{"compound": "monoclinic La2O2(CN2)", "space_group": "C2/m", "method": "r2SCAN", "density [g/cm³]": 5.49, "cohesive energy [eV/atom]": 6.66}